{"compound": "monoclinic HfO2", "system": "substitutional arsenic on the oxygen site (As_O), 4-coordinate O site, mean O–Hf bond length 2.20 Å, spin-only moments 1 μB (charge +4) and 0 μB (charge +3)", "method": "HISS", "remark": "it has rearranged away from the named sites; one charge is never the lowest (negative U); an unsure charge correction; such values missed their lab check", "lattice relaxation energy in charge state +4, starting from the relaxed structure of charge state +3 [eV]": 0.97, "electron–phonon coupling strength (Huang–Rhys factor) in charge state +4, from the geometry of charge state +3": 26, "effective harmonic phonon energy of the q = +4 potential energy curve in the +4/+3 configuration coordinate diagram [meV]": 30, "lattice relaxation energy in charge state +3, starting from the relaxed structure of charge state +4 [eV]": 1.00, "electron–phonon coupling strength (Huang–Rhys factor) in charge state +3, from the geometry of charge state +4": 27, "effective harmonic phonon energy of the q = +3 potential energy curve in the +4/+3 configuration coordinate diagram [meV]": 30}